Calculated properties

compound & method & Si-Br distance to the leaving ligand in the reactant [Å] & total Wiberg-Mayer bond order to the leaving ligand & relaxed force constant of the bond that breaks [N/m] & Bader charge on the leaving ligand in the reactant [e] & electronic dissociation energy to unrelaxed fragments [kJ/mol] \\
\hline
gas-phase reaction SiBr(OMe)3 → Si(OMe)3 + Br & PBE0-D3(BJ) & 2.230 & 0.84 & 208 & -0.73 & 443 \\